DFT results

Crystal & Symmetry & Case & Functional & Computed band gap [eV] \\
\hline
cubic ZrCuPdAl & F-43m & - & HSE03 & 0.00 \\
HfZrS2Te2 & P-3m1 & +0.5% biaxial strain in the (0001) plane & HSE & 0.00 \\